NEtMe2 adsorbed on α-cristobalite SiO2(101) with 4.9 single silanols per nm², not dissociated, surface concentration 0.61E14 cm-2; r2SCAN+rVV10; deformation energy of the substrate 0.30 eV; deformation energy of the adsorbate 0.02 eV; interaction energy between the distorted adsorbate and distorted surface -1.28 eV; ΔEc,nl on adsorption (nonlocal dispersion term) -0.28 eV